DFT results

Compound & Space group & Method & Calculated bandgap [eV] \\
\hline
Gd2Ta2O5N2 & I4122, no. 98 & r²SCAN & 3.04 \\
Co3AlO6 & R-3 & DD-r2SCANH & 3.56 \\